DFT results

At the PBEsol level, cubic CaTiO3 (remark: doubtful: two programs disagree under PBEsol) shows an extinction coefficient κ (λ = 193 nm) of 1.108.

According to PBEsol, ZnCdC2N4 in R-3m (1 + 1 superlattice) has an extinction coefficient κ (λ = 193 nm) of 1.306, a directionally averaged long-wavelength refractive index of 2.183 and a birefringence (n_e − n_o) of 0.798.

At the LDA level, ordered Rb0.5K0.5CuC2 in #115 (1 + 1 superlattice) (remark: doubtful: it relaxed to a cell whose proportions differ from the given one's by over 8%) shows an extinction coefficient κ (λ = 193 nm) of 0.665 and a directionally averaged long-wavelength refractive index of 2.070.